Ga<sub>5</sub>Ir<sub>3</sub>Ca<sub>2</sub> (Ibam, #72); r2SCAN; NN Ir–Ga separation 2.45 angstrom; NN Ca–Ir separation 3.03 angstrom
CsK2Hg2Br7 (I4/mmm); r²SCAN+rVV10; number of electrons in occupied 4p states per Br atom 5.6; mean energy of the filled bromine 4p states measured from the valence band edge -1.64 eV